Simulation summary

Task: estimate the DFT-HSE06 result for a pair made of sulfur at the nitrogen position and zirconium at the aluminum position in wurtzite AlN (charge 0, spin 1, about C3v symmetry, nucleus: Al with 4 N at 1.89 to 1.92 Å, 4.38 Å from the atom with the most spin) (remark: the isotropic part lacks core polarization).
Answer: aluminum-27 A-tensor principal value closest to zero -2.49 MHz, ²⁷Al principal hyperfine constant Aii (middle in magnitude) -2.49 MHz and largest-magnitude principal component of A(²⁷Al) -2.86 MHz